{"formula": "MgTiBr₆", "sg": "No. 148", "xc": "HISS", "B_0 [GPa]": 24}
{"formula": "Ba₂Lu₂O₅", "sg": "No. 123", "xc": "HSE06", "B_0 [GPa]": 103}
{"formula": "ZnAs2Te", "sg": "R3m", "xc": "rev-vdW-DF2", "B_0 [GPa]": 49}
{"formula": "NbCoNi", "sg": "No. 63", "xc": "HISS", "B_0 [GPa]": 250}